Simulation summary

H-transfer step from adsorbed CCHCCHCHO to the Ru(0001) surface, CCHCCHCHO* → CCHCCHCO* + H* by optB88-vdW//rev-vdW-DF2 (remark: not checked against measurements) -> ΔE of reaction with adsorbates at infinite separation -0.26 eV
methylated amorphous SiO2 with 2.8 Si-CH3/nm² and 1.4 OH/nm² (model of SiOCH), reaction [C2H3O2]* + Hf(NMe2)4 → NMe2* + [C2H3O2]Hf(NMe2)3 (Hf(NMe2)4 = tetrakis(dimethylamido)hafnium) at a full inhibitor layer of acetic acid (bound by AcOH + OH* → C2H3O2* + H2O; 0.7 per nm²), 1.45 nm² cell by HSE06-D3(BJ)//r²SCAN+rVV10 (remark: not checked against measurements; one patch of a glass that a learned potential made; the slab may have a lower form) -> overall reaction energy, separated reactants to separated products -0.82 eV
the reaction Mo(C6H6)(CO)2* → Mo(CO)2* + C6H6* on Mo(110) by rev-vdW-DF2 (remark: this method puts whole depositions too far uphill) -> ΔE of reaction with adsorbates at infinite separation -0.13 eV
non-crystalline TiO2 with 4.1 surface OH groups per square nanometer, reaction O-H* + Ru(tmm)(CO)3 → O-Ru(CO)3(tmm·H)* (Ru(tmm)(CO)3 = tricarbonyl(trimethylenemethane)ruthenium) at a full inhibitor layer of bis(dimethylamino)dimethylsilane (bound by SiMe2(NMe2)2 + H* → SiC4H12N* + C2H7N; 2.0 per nm²), 1.46 nm² cell by rev-vdW-DF2//r²SCAN+rVV10 (remark: not checked against measurements; one patch of a glass that a learned potential made) -> reaction energy with the products still adsorbed, referenced to the separated reactants -0.03 eV
the reaction C2H6* → C2H5* + H* on Rh(111) by optB88-vdW//rev-vdW-DF2 (remark: not checked against measurements) -> ΔE of reaction with adsorbates at infinite separation 0.08 eV
F-transfer step from adsorbed SiF3CH3 to the Ir(111) surface, SiF3CH3* → SiF2CH3* + F* by r²SCAN+rVV10//rev-vdW-DF2 (remark: not checked against measurements) -> ΔE of reaction with adsorbates at infinite separation 0.59 eV
reaction Ti(CH3CH(CH3)O)3(NH3)* → Ti(CH3CH(CH3)O)3* + NH3* on N/Ti-terminated TiN(100) by rev-vdW-DF2 (remark: this method puts whole depositions too far uphill) -> ΔE of reaction with adsorbates at infinite separation 0.08 eV
pristine Cu(111), reaction EtI → C2H4I* + H* (by C-H scission; EtI = iodoethane), 0.88 nm² cell by rev-vdW-DF2//r²SCAN+rVV10 (remark: not checked against measurements) -> reaction energy from the separated reactants to the adsorbed products, with the surface annealed 0.07 eV
Br-transfer step from adsorbed Al(CH3)Br to the W(110) surface, Al(CH3)Br* → Al(CH3)* + Br* by r²SCAN+rVV10//rev-vdW-DF2 (remark: this method puts whole depositions too far uphill; a bond is so stretched that an adsorbate may be little more than its pieces) -> ΔE of reaction with adsorbates at infinite separation -0.38 eV
clean Si0.5Ge0.5(001)-(2×1) with ain-plane = a_Si (ε = −2.0%), reaction AsH3(g) → AsH2* + H* (dissociative adsorption; AsH2 goes to the Ge atom and H to the Si atom) at the two atoms of one dimer (bare Si and bare Ge), 2.36 nm² cell by rev-vdW-DF2//r²SCAN+rVV10 (remark: not checked against measurements; one random arrangement of the alloy) -> energy of the product relative to the separated reactants -1.90 eV